Computed values

Crystal & Symmetry & Case & Theory & Remark & m$_e$* [m_0] & measured \\
\hline
PbSrZr2O6 & Amm2 & - & PBE & doubtful & 0.93 & - \\
lead tin oxide PbSnO$_3$ & P4mm & - & r2SCAN & - & 0.27 & - \\
AlB$_7$As$_8$ & Pmm2 & - & r2SCAN+D3(BJ) & - & 0.33 & - \\
gallium aluminum nitride GaAlN$_2$ & P3m1 & - & PBE & - & 0.23 & - \\
barium strontium titanium oxide Ba$_2$SrTi$_3$O$_9$ & Pm & (001) biaxial strain, ε = -1.2% & WC & - & 0.57 & - \\
indium gallium aluminum oxide (InGaAl2O6) & R3 & - & LDA & - & 0.28 & - \\
3C-SiC & - & - & SCAN & - & 0.29 & electron mass 0.31 m_e (zincblende) \\
Pb2ZrSnO6 & P4mm & +1% biaxial strain in the (110) plane & r2SCAN & - & 0.38 & - \\
ZrSi$_5$N$_8$ & I-4 & - & PBEsol & - & 1.00 & - \\
Sn$_2$GeSiO$_8$ & Pmmm & (100) biaxial strain, ε = +1% & PBE & - & 0.19 & - \\
Sn4S2SeTe & Pm & +1% biaxial strain in the (100) plane & GLLB-SC & - & 0.24 & - \\
cadmium zinc sulfide CdZn$_3$S$_4$ & P3m1 & (0001) biaxial strain, ε = +2% & PBEsol & - & 0.15 & - \\